Calculations on CO adsorbed on bare Si(100), with buckled dimers (p(2×2)) (coverage 0.85 per nm², intact) with RPBE-D3//r2SCAN+rVV10 (remark: the same calculation in r2SCAN+rVV10 missed its lab check) yield an adsorption energy, negative when adsorption is favourable of -0.86 eV. Calculations on Co(EtCp)2 adsorbed on hydroxylated α-Al2O3(0001), with 15.3 bridging OH per nm² (coverage 0.73 per nm², intact) with r2SCAN+rVV10 (remark: not checked against measurements) yield an adsorption energy, negative when adsorption is favourable of -1.01 eV. With HSE06-D3//r2SCAN+rVV10, we obtain for C2H4 adsorbate on NH2/NH-terminated β-Si3N4(0001) (6.0 NH2 nm⁻², 6.0 NH nm⁻²) (coverage 0.67 per nm², intact) (remark: not checked against measurements) an adsorption energy, negative when adsorption is favourable of -0.25 eV. With r2SCAN+rVV10, we obtain for adsorbed H2S on hydroxylated bixbyite-type Y2O3(111), 3.1 bridging OH/nm² (coverage 0.52 per nm², intact) (remark: not checked against measurements; at best metastable, as a reacted form is lower in r2SCAN+rVV10) an adsorption energy, negative when adsorption is favourable of -0.66 eV. With RPBE-D3//r2SCAN+rVV10, we obtain for Sn(NMe2)4 adsorbed on amorphous SiO2 with 4.1 Si-CH3 per nm² (coverage 0.69 per nm², intact) (remark: not checked against measurements; one small patch, and a learned potential made the glass) an adsorption energy, negative when adsorption is favourable of -0.81 eV. Calculations on methanol on clean Mo(110) (coverage 0.89 per nm², intact) with RPBE (remark: the same calculation in r2SCAN+rVV10 missed its lab check; at best metastable, as a reacted form is lower in r2SCAN+rVV10) yield an adsorption energy, negative when adsorption is favourable of -0.31 eV. Calculations on Hf(NEtMe)4 adsorbed on bare monoclinic HfO2(-111) (coverage 0.76 per nm², intact) with rev-vdW-DF2//r2SCAN+rVV10 (remark: not checked against measurements) yield an adsorption energy, negative when adsorption is favourable of -3.05 eV. With rev-vdW-DF2, we obtain for NHNH on Ru(10-11) (remark: this method missed its lab check) a surface binding energy of the adsorbate, E_b (negative if bound) of -3.41 eV and an energy of formation from NH3(g) and H2(g) of -0.16 eV. With r2SCAN+rVV10//rev-vdW-DF2, we obtain for TiI3 adsorbed on Si-terminated C54-TiSi2(111) (remark: the same calculation in rev-vdW-DF2 missed its lab check) a surface binding energy of the adsorbate, E_b (negative if bound) of -2.78 eV and a formation energy (reference species: Ti(s), HI(g), H2(g)) of -5.61 eV. With rev-vdW-DF2, we obtain for SiCl3OC(CH3)(CHC(CH3)(O)) adsorbed on Si-terminated MnP-type RhSi(011) (axes b < a < c) (remark: this method missed its lab check; a lower, chelated state may have been missed) a surface binding energy of the adsorbate, E_b (negative if bound) of -2.11 eV and an E_f vs. CH4(g), H2O(g), SiH4(g), HCl(g) and H2(g) of 0.40 eV. Calculations on BuPO3H2 adsorbed on bare TiN(100) (coverage 0.56 per nm², intact) with rev-vdW-DF2 (remark: the same calculation in r2SCAN+rVV10 missed its lab check; at best metastable, as a reacted form is lower in r2SCAN+rVV10) yield an adsorption energy, negative when adsorption is favourable of -1.49 eV.